{"formula": "CsTlS2H2", "sg": "#87", "xc": "r2SCAN+rVV10 shifted to the HSE06 gap", "refractive index in the long-wavelength limit": 2.17, "electronic contribution to the dielectric constant": 4.69, "refractive index at 589 nm": 2.30, "optical birefringence (λ → ∞)": 0.047, "Δn at 589 nm": 0.046, "νd": 11}